DFT results

BaRu2P2 in I4/mmm / r²SCAN+rVV10 / formation energy -1.08 eV atom⁻¹
Ca(O2)2 in I4/mcm / r²SCAN / net spin moment 0.00 Bohr magnetons per atom
CaZnSbF in P4/nmm / r²SCAN / formation energy -1.90 eV atom⁻¹
GaHf4Se8 in F-43m / GGA-PBE / calculated bandgap 0.00 eV
Li10Mn2O7 in C2 / GGA-PBE / ρ 2.74 g/cm³ / decomposition energy (negative if stable) 46 meV atom⁻¹ / cohesive energy 4.16 eV atom⁻¹
CuHgSeCl in Pbam / r²SCAN+rVV10 / formation energy -0.48 eV atom⁻¹
Hf3Sn2Se8 in R-3m / r²SCAN+rVV10 / formation energy -1.17 eV atom⁻¹
EuMgPd in Pnma / GGA-PBE / shear modulus G 22 GPa / Young's modulus E 58 GPa
PdF2 in P-1 / r²SCAN / net spin moment 0.00 Bohr magnetons per atom
Mg2Cu3Si in R-3m / GGA-PBE / net spin moment 0.00 Bohr magnetons per atom
Te6ICl2 in C2/m / DD-r²SCANH with spin-orbit coupling / calculated bandgap 1.37 eV
Ca2SiB7 in Pmc21, compare: mixture / LDA / DFT-LDA atomic volume 11.07 Å³/atom / formation energy in the local density approximation -0.440 eV atom⁻¹